HSE gives the ordered Hf0.5Zr0.5Ge (010) surface [Pmc21] (thickness t = 10.7 Å) a near-Fermi-level density of states (DOS, window half-width ≈ 0.2 eV) of 0.510 states/eV per atom.
GGA-PBEsol gives Ba1 Cu3 Ni2 [Cmcm] a near-Fermi-level density of states (DOS, window half-width ≈ 0.4 eV) of 0.755 states/eV per atom.
r²SCAN predicts that the (10-10) surface of Al3AsSb2 [P63mc] (7.3 Å film) has an E_vac − E_CBM of 3.8 eV.
vdW-DF-cx predicts that the Sb_Ag defect in 3R-AgGaO2 (1 in every 7 substituted) (remark: doubtful) has a total spin moment ms of the cell of 0.399 μ_B and a largest local magnetic moment (spin contribution) of 0.130 μ_B.
r²SCAN predicts that the ordered YTe0.5Se0.5 (110) surface [P4mm] (thickness t = 8.7 Å) has a surface energy σ of 0.5 J/m².
HSE predicts that Rh substituting for Co in Mo2Ir3Co3 [P-6m2] (1 in 9) has a near-Fermi-level density of states (DOS, window half-width ≈ 0.4 eV) of 0.363 states/eV per atom, a spin polarisation of the electronic states near the Fermi level of 0.44 %, a total spin moment ms of the cell of 12.79 μ_B and a largest local magnetic moment (spin contribution) of 2.072 μ_B.
HSE06+D3 gives Sc4Se3Te3 [C2/m] an a of 6.892 Å, a lattice parameter b of 3.985 Å, a cell length c of 19.99 Å, a ρ of 4.869 g/cm^3, a mean nearest-neighbor separation of 2.757 Å and an average distance d_avg from Te to the 3 nearest atoms of 2.882 Å.
r²SCAN gives the Nb1 O4 Ti1 (110) surface [I41md] (thickness t = 4.7 Å) a near-Fermi-level density of states (DOS, window half-width ≈ 0.2 eV) of 0.501 states/eV per atom.
HSE predicts that a vanadium atom occupying a W lattice site in Mo5 W4 [I4/mmm] (dopant: V, 12.5%) has a near-Fermi-level density of states (DOS, window half-width ≈ 0.4 eV) of 0.409 states/eV per atom.
SOGGA gives Hf1 Pt1 Te8 Zr2 [P3m1] a near-Fermi-level density of states (DOS, window half-width ≈ 0.4 eV) of 0.319 states/eV per atom.
GGA-PBEsol gives Br4 Cl2 Cs1 Li1 Te1 [C2] a ρ of 3.403 g/cm^3, a mean nearest-neighbor separation of 2.703 Å, an a of 6.768 Å, a lattice parameter b of 11.96 Å, a cell length c of 7.938 Å and a lattice angle β of the conventional cell of 92.41 degrees.
SevenNet-l3i5+D3(BJ) (machine-learned potential) predicts that the neutral Hg_Te defect (site 3 of 3) in Hg7 S1 Te6 [I-4m2] (28-atom supercell, elemental reference states) has an energy of formation of 1.0 eV.
HISS predicts that Cr substituting for Sn in L12 Ni3Sn [Pm-3m] (1 in 8) has a near-Fermi-level density of states (DOS, window half-width ≈ 0.4 eV) of 0.472 states/eV per atom and a largest local magnetic moment (spin contribution) of 3.453 μ_B.
BEEF-vdW gives a neutral Ta-on-Nb antisite (site 2 of 4) in Ta3Nb5P8 [Amm2] (32-atom cell, from the pure elements) an energy of formation of 0.2 eV.
HSEsol gives F6 Ge1 Te2 Zn3 [C2] a calculated max. energy gap near EF of 2.766 eV and a calculated electronic gap between occupied and empty levels of 2.766 eV.
DD-RSH-CAM+SOC gives the B_Al defect in Al2 Ga3 In3 P8 [P222] (1 in every 4 substituted) a calculated max. energy gap near EF of 2.046 eV and a calculated electronic gap between occupied and empty levels of 2.046 eV.
r²SCAN gives the (010) surface of Ta4W3 [Cm] (4.8 Å film) a near-Fermi-level density of states (DOS, window half-width ≈ 0.2 eV) of 0.762 states/eV per atom.
r2SCAN+D3(BJ) gives Sb2 Ti6 V1 [P-62m] a near-Fermi-level density of states (DOS, window half-width ≈ 0.4 eV) of 0.931 states/eV per atom.
GGA-PBEsol predicts that the Ag_Zn defect (next to 4 Mn and 8 Zn) in Au1 Mn1 Zn6 [P4/mmm] (dopant: Ag, 8.33%) has an a of 3.953 Å, a cell length c of 7.249 Å, an average nearest-neighbor distance at the 12-coordinate dopant site of 2.709 Å and an atomic volume change ΔΩ/Ω0 of 1.806 %.
PET-OMat-S (machine-learned potential) gives the (001) surface of Pd4As [P-421c] (8.5 Å film) a surface energy σ of 1.3 J/m².
r²SCAN gives the (001) surface of Ti2NbCN2 [I4/mmm] (12.8 Å film) a surface energy σ of 1.4 J/m².
SevenNet-l3i5 (machine-learned potential) predicts that the P_N defect (site 3 of 5) in Al1 As1 Ga5 N5 [Cm] (1 in every 15 substituted) has a substitutional energy of 1.6 eV.
GGA-PBEsol predicts that Au3 Ga1 Y4 [Cm] (remark: doubtful: the cell and its end members may not have kept one structure) has an energy relative to the composition-weighted average of YGa and YAu in their Cmcm forms of 24.02 meV per atom.
r²SCAN gives the neutral Y_Tl defect (site 1 of 2) in Ac1 Se4 Tl2 Y1 [P2/m] (supercell of 32 atoms) an average outward displacement of the defect's nearest neighbors of -0.275 Å and a largest host-atom relaxation distance of 0.325 Å.
v2-sregTM gives the Ir1 Mg1 Sc2 (110) surface [Fm-3m] (thickness t = 11.7 Å) a near-Fermi-level density of states (DOS, window half-width ≈ 0.2 eV) of 0.956 states/eV per atom.
BEEF-vdW gives the Co2 Nb2 Rh1 (100) surface [P4/mbm] (thickness t = 10.1 Å) a calculated VBM–CBM gap of 0.0 eV.
DFT-LDA gives the F1 La2 N1 Se1 (110) surface [C2/m] (thickness t = 7.6 Å) (remark: doubtful: the cells may differ in a second way, such as a distortion that only some of them made, so their differences needn't come from the stated change) an E_vac − E_CBM of 2.0 eV.
HISS gives the neutral V_La defect in La1 Pt4 Zn1 [F-43m] (supercell of 24 atoms) a near-Fermi-level density of states (DOS, window half-width ≈ 0.4 eV) of 0.495 states/eV per atom.
r²SCAN gives the Ba1 Ga1 O5 Ta1 (010) surface [C2/c] (thickness t = 9.4 Å) a surface energy σ of 2.2 J/m².
GGA-PBEsol gives the As4 Ga4 In1 N1 (010) surface [Cm] (thickness t = 5.9 Å) a calculated minimum direct energy gap of 0.756 eV.
r²SCAN predicts that the neutral V_In defect (site 1 of 3) in Al1 As6 Ga2 In3 [Pm] (supercell of 24 atoms) has an average outward displacement of the defect's nearest neighbors of -0.249 Å and a largest host-atom relaxation distance of 0.325 Å.
vdW-DF-cx gives the Hf_Sc defect in Ni1 Ru3 Sc2 [R-3m] (1 in every 8 substituted) (remark: doubtful: it includes the strain energy of another functional's geometry) a substitutional energy of 0.1 eV.